First-principles data

According to DFT (r2SCAN), high-temperature BaGeO₃ has a maximum zone-centre vibrational frequency of the computational cell of 809.4 1/cm.
According to MACE-MPA-0 (machine-learned potential), CsRbCaClI3 (space group Imm2) has a maximum zone-centre vibrational frequency of the computational cell of 228.7 1/cm.
According to DFT (r2SCAN), SrO₂ (space group Pna2₁, no. 33) has a maximum zone-centre vibrational frequency of the computational cell of 886.0 1/cm.
At the hybrid DFT (HSE06) level, Zn₂CdHgS₃Se (space group Pm, no. 6) shows a maximum zone-centre vibrational frequency of the computational cell of 308.9 1/cm and an enthalpy of mixing ΔH_mix from the Pm end members Cd₃HgS₃Se and Zn₃HgS₃Se of -4.402 meV/atom.
According to hybrid DFT (HSE06), BaSrNb4O12 (space group P2/m) has a maximum zone-centre vibrational frequency of the computational cell of 871.2 1/cm.
According to rev-vdW-DF2, ordered Cs₀.₇₅K₀.₂₅H (space group Pm3̄m, no. 221) has a maximum zone-centre vibrational frequency of the computational cell of 553.9 1/cm.
According to MACE-MPA-0 (machine-learned potential), ordered Ga₁.₅Al₀.₅O₃ (space group R3̄, no. 148) has a maximum zone-centre vibrational frequency of the computational cell of 720.4 1/cm.
According to SevenNet-0 (machine-learned potential), Ta4CO3 (space group Pm-3m) has a maximum zone-centre vibrational frequency of the computational cell of 378.3 1/cm.
According to HSE06+D3(BJ), Cu₃AuF₈ (space group C2/m, no. 12) (remark: not the ground state) has a maximum zone-centre vibrational frequency of the computational cell of 563.8 1/cm, a highest spin moment of any atom of 0.840 μ_B and an enthalpy of mixing ΔH_mix from the Cmce end members AuF₂ and CuF₂ of -8.585 meV/atom.
At the DFT (r2SCAN) level, ZnAsP (space group C2, no. 5) shows a maximum zone-centre vibrational frequency of the computational cell of 385.6 1/cm.
According to DFT (r2SCAN), In₅As₃SO₂ (space group Pmm2, no. 25) has a maximum zone-centre vibrational frequency of the computational cell of 509.5 1/cm.
At the r2SCAN+D3(BJ) level, In₂AlBP₄ (space group I4̄2m, no. 121) shows a maximum zone-centre vibrational frequency of the computational cell of 604.5 1/cm.